r2SCAN+rVV10 gives In₄Bi₃As(110) (space group P4̄3m) a surface energy of 0.5 J/m2.
Experimentally, ZnS0.5Te0.5 (alloy) has a band gap of 2.36 eV. G0W0 with spin-orbit coupling gives Zn₂TeS (space group I4̄2d) a calculated band gap of 2.8 eV.
r2SCAN meta-GGA predicts that Sr2ZnSbP (space group P-6m2) has a net magnetic moment of 0.0 μB/atom.
r2SCAN+rVV10 gives RhHgTl3 (space group C2/m) a formation energy of 0.0 eV/atom.
r2SCAN meta-GGA predicts that AlB2-type yttrium diboride has a net magnetic moment of 0.0 μB/atom.
harmonic phonons (r2SCAN, with PBEsol+U's Born charges) gives Ti₂V₂O₇ (space group P1̄) a lowest optical phonon at Γ (negative if imaginary) by r2SCAN of 133 cm⁻¹, a highest phonon at Γ without the LO shift by r2SCAN of 741 cm⁻¹, a lowest phonon among the waves that double the cell (negative if imaginary) by r2SCAN of 98 cm⁻¹, a most imaginary phonon (negative, or 0 if there is none) by r2SCAN of 0 cm⁻¹, a top of the phonon spectrum by r2SCAN of 801 cm⁻¹ and a mean phonon frequency by r2SCAN of 380 cm⁻¹.
r2SCAN+U+rVV10 gives Sr₂Fe₃Sb(PO₄)₆(011̄2) (space group R3) (remark: may be polar) a surface energy of 1.1 J/m2.
Boltzmann equation in r2SCAN predicts that NaTa₃O₈ (space group P2₁/c) has a share of the lattice thermal conductivity that is tunnelling between modes at 300 K by the Boltzmann equation in r2SCAN of 14.60 %, a ratio of the lattice thermal conductivity in r2SCAN at 300 K in the best direction to that in the worst of 1.94, a lattice thermal conductivity in r2SCAN at 300 K in the worst direction of 2.55 W/(m K), a mean width of the phonons, as a share of their frequency, in r2SCAN at 300 K of 1.9 % and a mean lattice thermal conductivity at 300 K by the Boltzmann equation in r2SCAN of 3.59 W/(m K).
a learned potential, quasi-harmonic to first order, on a structure that the potential relaxed and DFT didn't gives Zr4CoN2 (space group Cmcm) a thermal expansion along c at 300 K by a learned potential of 5.5 10⁻⁶/K.
Meep, on r2SCAN+U with the gap of HSE06 predicts that ScMoO₄ (space group Pbcn) has a wire-grid extinction ratio at 365 nm of 1.5 dB and a wire-grid transmittance at 365 nm of 94 %.
r2SCAN meta-GGA predicts that Sc₃Ru₃BP₂ (space group P6̄2m) has a formation energy of -1.1 eV/atom.
HSE06 hybrid DFT gives AgZn2AlSe4 (space group I-4) a calculated least direct gap of 2.14 eV.
r2SCAN meta-GGA predicts that Cu₄AgSn (space group F4̄3m) has a bulk modulus of 124 GPa.
r2SCAN meta-GGA predicts that Sc₅AsS₄ (space group Immm) has a resistivity at 300 K of a square wire 8 nm wide in r2SCAN, with any correction for spin-orbit coupling of 42.0 μΩ cm, a Drude lifetime of the electrons at 300 K in r2SCAN, with any correction for spin-orbit coupling of 5.0 fs, a phonon-limited resistivity at 77 K by Ziman's formula in r2SCAN, with any correction for spin-orbit coupling of 5.09 μΩ cm, a plasma energy in r2SCAN, with any correction for spin-orbit coupling of 5.43 eV, a rise of the phonon-limited resistivity with temperature at 300 K of 0.364 % per K and a ratio of the highest to the lowest resistivity by direction in r2SCAN, with any correction for spin-orbit coupling of 1.08.
PBEsol, with independent particles gives Ti4GaSn (space group P-6m2) (gap: HSE06, wavelength: 193, period: 100, width: 30, height: 150) a film's refractive index n at 193 nm of 1.80 and a film's extinction coefficient k at 193 nm of 2.39.
r2SCAN, from the optical spectrum predicts that inverse perovskite Pr₃SnN has a plasma energy of the free electrons of 4.15 eV.
r2SCAN+U gives Li₂Cr(CO₃)(PO₄) (space group P2₁) a lowest optical vibration at Γ of 90 cm⁻¹.
HSE06 hybrid DFT gives CsCl-type samarium monotelluride (remark: 4f moments left out; the magnetic order is undecided) a net magnetic moment of 0.4 μB/atom.
r2SCAN's bands fitted to HSE06's (with spin-orbit coupling) predicts that Sr₂Cu₂ThSe₅ (space group C2/m) has a band gap of the bands used, in HSE06 with spin-orbit coupling of 1.28 eV.
HSE06 hybrid DFT predicts that Cu₂HgGeTe₂S₂ (space group C2) (temperature: 300) has a lattice thermal conductivity in its best direction at 300 K by the Boltzmann equation in HSE06 of 1.86 W/(m K), a mean lattice thermal conductivity with one isotope of each element at 300 K by the Boltzmann equation in HSE06 of 1.63 W/(m K), a share of the heat-carrying phonons' scattering that is by four-phonon collisions at 300 K by the Boltzmann equation in HSE06 of 19.7 %, a free path beyond which half of the heat is carried at 300 K by the Boltzmann equation in HSE06 of 80.8 nm, a lattice thermal conductivity along a at 300 K by the Boltzmann equation in HSE06 of 1.65 W/(m K) and a lattice thermal conductivity along b at 300 K by the Boltzmann equation in HSE06 of 1.60 W/(m K).
HSE06 hybrid DFT predicts that SbAsTe₃ (space group C2/m) has a calculated band gap of 0.8 eV.
r2SCAN meta-GGA gives Fe₂Pt(102) (space group I4/mmm) a work function of 4.5 eV.
r2SCAN meta-GGA predicts that Fe₈Al₂Ge(511̄) (space group C2/m) has a surface energy of 2.0 J/m2.
r2SCAN meta-GGA gives Li₂SrAg₂(100) (space group P4/mmm) a surface energy of 0.7 J/m2.